Q: What does hybrid DFT (HSE06) give for tetragonal Cs2GeCl5Br (I4mm) ([001] axis strained uniaxially by +3%)?
A: The a-axis lattice constant is 7.460 Å, the cell length c is 10.79 Å, the mass per unit volume is 3.294 g/cm3, the average distance from each atom to its closest neighbor is 2.644 Å, the minimum distance from Cl to its nearest neighbors is 2.303 Å and the maximum distance from Cl to its first-shell neighbors is 2.304 Å.

Task: estimate the MS0 result for orthorhombic ZrW3 (Immm).
Answer: mean density of states in a window of roughly ±0.2 eV centred on E_F 0.650 states/eV per atom and mean magnitude of the group velocity on the Fermi surface 5.317 10⁵ m/s